Calculated properties

crystal & space group & system & theory & remark & result & lab value \\
\hline
KTaO3 & Pm-3m & - & r²SCAN & - & mean electronic relative permittivity 4.909; long-wavelength refractive index (mean over directions) 2.216; birefringence (extraordinary less ordinary index) 0.000 & electronic permittivity 4.592, refractive index 2.229 (single crystal, at 633 nm) \\
pyrochlore Lu$_2$Hf$_2$O$_7$ & Fd$\bar{3}$m, No. 227 & - & GGA-PBEsol & - & mean electronic relative permittivity 4.708; long-wavelength refractive index (mean over directions) 2.170; birefringence (extraordinary less ordinary index) 0.000 & - \\
AgCuScAlS$_4$ & I$\bar{4}$, No. 82 & - & r2SCAN+D3(BJ) & - & mean electronic relative permittivity 6.416; long-wavelength refractive index (mean over directions) 2.533 & - \\
strontium lanthanum tin oxide SrLa$_2$SnO$_6$ & R3, No. 146 & - & r2SCAN+D3(BJ) & - & mean electronic relative permittivity 4.010; long-wavelength refractive index (mean over directions) 2.002; birefringence (extraordinary less ordinary index) -0.065 & - \\
ScSF & P4/nmm, No. 129 & at the lattice parameters of YSF & GAM & doubtful & mean electronic relative permittivity 8.110; long-wavelength refractive index (mean over directions) 2.848 & - \\
Br$_2$PSbSr$_4$ & I$\bar{4}$m2, tetragonal & under 4 GPa & LDA & doubtful & mean electronic relative permittivity 7.708; long-wavelength refractive index (mean over directions) 2.776 & - \\
Fr$_2$Li$_3$IBr$_4$ & Cm, No. 8 & - & r²SCAN & - & mean electronic relative permittivity 2.883; long-wavelength refractive index (mean over directions) 1.698 & - \\
K$_2$HgBr$_2$Cl$_2$ & C2/m, No. 12 & - & r2SCAN+D3(BJ)-ATM & - & mean electronic relative permittivity 3.091; long-wavelength refractive index (mean over directions) 1.758 & - \\
potassium palladium oxide K$_2$PdO$_2$ & Immm, No. 71 & - & GGA-PBEsol & - & mean electronic relative permittivity 4.335; long-wavelength refractive index (mean over directions) 2.082 & - \\
sodium lutetium bismuth oxide NaLuBi$_2$O$_6$ & R3, No. 146 & - & r²SCAN & doubtful & mean electronic relative permittivity 5.973; long-wavelength refractive index (mean over directions) 2.444 & - \\
AgTlSnClF$_5$ & P1, No. 1 & - & GGA-PBEsol & - & mean electronic relative permittivity 2.762; long-wavelength refractive index (mean over directions) 1.662 & - \\
barium strontium tungsten oxide BaSr$_2$W$_2$O$_9$ & R3m, No. 160 & - & r²SCAN & - & mean electronic relative permittivity 4.435; long-wavelength refractive index (mean over directions) 2.106; birefringence (extraordinary less ordinary index) -0.121 & - \\